DFT results

formula; symmetry; theory; Rice–Thomson ratio μb/γ (b = atomic spacing, γ = RPA surface energy)
CaZrSb; P4/nmm, no. 129; derived from r2SCAN, and from the RPA on the lowest face (on RPBE's orbitals, with r2SCAN's relaxation); 19.8